DFT results

Q: What does r2SCAN+rVV10 give for the reaction O-[C4H12NSi]* + MoF6 → O-MoF5* + [C4H12NSi]F at a full inhibitor layer of bis(dimethylamino)dimethylsilane (bound by SiMe2(NMe2)2 + H* → SiC4H12N* + C2H7N; 1.8 per nm²) on amorphous Al2O3 surface with an OH density of 7.2 nm⁻² (supercell area of 1.11 nm²) (remark: an unconfirmed saddle; one patch of a glass that a learned potential made; the slab has a lower form)?
A: The net Bader charge of the reacting O atom at the TS is -1.21 e, the net Bader charge of the reacting Si atom at the TS is 3.11 e, the net Bader charge of the reacting Mo atom at the TS is 2.81 e and the net Bader charge of the reacting F atom at the TS is -0.85 e.

Q: What does r2SCAN+rVV10 give for the etch step (*O)3SiCl + HCl(g) → (*O)2SiCl2 + *OH (HCl breaking the Si-O back bond) on amorphous SiO2 with 4.1 OH per nm² (at the Si that starts bonded to O at 1.61, O at 1.62, O at 1.64 and Cl at 2.04 Å, whose 1.64 Å bond breaks, 1.45 nm² cell) (remark: one patch of a glass that a learned potential made; one site of one small amorphous model; the reference surface relaxed to a lower form; the surface is metastable, as it has a lower form; charges from the smooth valence density)?
A: The net Bader charge on the O atom involved in the reaction at the transition state is -1.55 e, the net Bader charge on the Si atom involved in the reaction at the transition state is 3.11 e, the net Bader charge on the Cl atom involved in the reaction at the transition state is -0.68 e and the net Bader charge on the H atom involved in the reaction at the transition state is 0.66 e.

Q: What does r2SCAN+rVV10 give for the etch step PF3(g) → F (on 1 Hf) + PF2 (on 1 O) (PF3 breaking its P-F bond) on clean amorphous HfO2 surface (cell area 1.19 nm²) (remark: one patch of a glass that a learned potential made)?
A: The Bader charge of the reacting O at the TS is -1.41 e, the Bader charge of the reacting Hf at the TS is 2.71 e, the Bader charge of the reacting P at the TS is 2.32 e and the Bader charge of the reacting F at the TS is -0.76 e.